HfZrMn2Rh2Ge2 (space group P-4m2) | LC-ωPBE | calculated Eg 4.88 eV